{"compound": "aluminum antimonide", "method": "PET-OMat-S (machine-learned potential)", "enthalpy of formation [eV/atom]": -0.1, "lab value": "formation enthalpy = -50.2 kJ/mol"}